Computed values

When Ca_Hf–Liᵢ in m-hafnia (charge 0, spin 1/2, about C1 symmetry, nucleus: Ca with 7 O at 2.21 to 2.41 Å and 1 Li at 2.34 Å, part of the defect, 2.36 Å from the atom with the most spin) is calculated with PBEsol on HSE06 geometries (remark: this charge is never the stable one), the quadrupole coupling eQVzz/h of ⁴³Ca is -2.02 MHz and the net spin on the atom (in its Voronoi cell) is 0.008 electrons.
We ran HSE06 ΔSCF on r2SCAN+rVV10 geometries on a surface Si atom (bonded to 3 N, and to N of the adsorbate; 0.2 Å below the adsorbate-free surface's top heavy atom; one of 2 alike) beside reacted Ta(NMe2)5 (split into C8H23N4Ta (on N and Si), H (on N) and C2H6N (on Si)) on bare β-Si₃N₄ (0001) surface (coverage = 0.67/nm2) (remark: its lab check passed, but had no case like this; the surface is metastable, as it has a lower form; other products may be lower) and found that its core-level Si 2p3/2 binding energy (from the vacuum level of the adsorbate-free surface, calibrated to one measured line) is 107.16 eV and its core-level Si 2p3/2 binding-energy shift (relative to the substrate's own line) is 0.35 eV.
When an O vacancy holding one H (charge 0; as H on metal; the missing O was bonded to 2 Ga and 2 Zn; nearest metals Zn at 1.7 Å, Zn at 2.0 Å, Ga at 2.2 Å, Ga at 2.4 Å and Zn at 3.4 Å) in am-InGaZnO₄ is calculated with HSE06 on r2SCAN geometries (remark: not checked against measurements; a learned potential made the glass; this form is never the stable one in HSE06), the standard deviation of the whole ESR pattern from In, Ga and H hyperfine splittings is 150.3 mT, the standard deviation of the whole ESR pattern from In, Ga and H hyperfine splittings (without the nucleus that adds most) is 26.8 mT and the participation ratio of the spin (as a share of a cell of about 170 atoms) is 0.047.
We ran r2SCAN+rVV10 on an isolated slab with 6 metal-atom layers built from bulk ferroelectric Pca21 ZrO₂ in the (100) orientation (polar axis c, 1×2 cell, bare, 1 Hf for Zr per 51 Å² cell, dopants in the middle layers) (remark: not checked against measurements; the doped film is only metastable) and found that its solution energy (taking up monoclinic HfO2 and giving off monoclinic ZrO2) is 0.025 eV per Hf and its magnitude of the change on doping in the vacuum-level step is 0.02 eV.
We ran RPBE on rescaled r2SCAN geometries on an unsupported 0.21-nm-thick nanosheet with (110) faces, made of AlOs (space group Pm3̄m) (1-atomic-layer slab) (remark: not checked against measurements; the relaxation wasn't fully converged) and found that its excess energy over the bulk crystal (0 K) is 1.785 eV/atom and its excess energy per nominal surface area (0 K) is 2.20 J/m².
When Cu at the Mo(110)/TaN(0001) coincidence interface with N-terminated WC-type TaN (areal solute density 1/1.05 nm⁻², commensurate 15:14 surface cells, θ = 0.4°, ε(TaN) = 1.4%, -0.7%) is calculated with r²SCAN (remark: this method missed its lab check; an idealized interface, with no sites tried inside the TaN; the fracture surfaces are metastable), the Rice-Wang change in the work of separation per solute atom (negative if embrittling) (solute on the TaN fracture surface) is -0.22 eV and the change in the work of separation per area (solute on the TaN fracture surface) is -0.03 J/m².
We ran HSE on a complex of boron incorporated on the silicon sublattice and vanadium incorporated on the silicon sublattice in 4H-silicon carbide (4H polytype, charge -1, spin 1/2, on the hexagonal site of Si and the quasi-cubic site of Si, about C1 symmetry, nucleus: V with 4 C at 1.95 to 2.02 Å, part of the defect and with the most spin) (remark: not checked against measurements; the sign means little, as η is near 1) and found that its quadrupole coupling eQVzz/h of ⁵¹V is -6.24 MHz and its field-gradient asymmetry η is 0.91.
When Mg_Ti–Mg_Ti in rutile titania (charge -1, spin 1/2, about C1 symmetry, nucleus: O with 1 O at 1.32 Å, 1 Mg at 2.07 Å and 1 Ti at 2.16 Å, with the most spin) is calculated with PBEsol on HSE06 geometries (remark: this charge is never the stable one), the isotropic ¹⁷O hyperfine coupling a is -19.6 MHz, the axial ¹⁷O hyperfine coupling b (A∥ = a + 2b) is -70.0 MHz and the net spin on the atom (in its Voronoi cell) is 0.415 electrons.
When the gas-phase ion-pair formation e⁻ + LaH(iPr)2 → La(iPr)2⁺ + H⁻ + e⁻ is calculated with ωB97M-V//ωB97X-D3(BJ) (remark: not checked against measurements), the thermochemical threshold energy at 0 K is 6.60 eV.
We ran PBEsol ΔSCF on r2SCAN+rVV10 geometries on a surface Zr atom (bonded to 6 O, and to N of the adsorbate; 0.8 Å below the adsorbate-free surface's top heavy atom; one of 2 alike) beside intact adsorbed Ta(NMe2)5 on clean (1̄11) face of ZrO₂ in the monoclinic phase (coverage = 0.75/nm2) (remark: its lab check passed, but had no case like this; partly dissociated, with a bond stretched by over 18%; less sure for a transition metal in a compound) and found that its core-level Zr 3d5/2 binding-energy shift (relative to the substrate's own line) is -0.17 eV.
When a primary knock-on aluminum atom in aluminum arsenide (space group F4̄3m) (PKA bonded to 4 As, 144-atom supercell, T = 0 K, recoil about 3° off [100] and 53° from the direction to a bonded neighbor, impact parameter 1.8 Å with the As atom 4.3 Å ahead) is calculated with r2SCAN molecular dynamics, the farthest excursion of the struck atom (after a recoil of 6.91 eV) is 2.56 Å, the farthest excursion of the struck atom (after a recoil of 8.29 eV) is 3.05 Å, the farthest excursion of the struck atom (after a recoil of 9.95 eV) is 3.39 Å, the farthest excursion of the struck atom (after a recoil of 11.9 eV) is 3.66 Å, the farthest excursion of the struck atom (after a recoil of 14.3 eV) is 3.89 Å and the farthest excursion of the struck atom (after a recoil of 17.2 eV) is 4.10 Å.
We ran HSE on C_Al–Ga_Al in α-aluminum oxide (charge 0, spin 1/2, about C1 symmetry, nucleus: Ga with 6 O at 1.79 to 2.23 Å, part of the defect, 3.18 Å from the atom with the most spin) (remark: this charge is never the stable one; the sign means little, as η is near 1) and found that its quadrupole coupling eQVzz/h of ⁶⁹Ga is -29.5 MHz and its field-gradient asymmetry η is 0.91.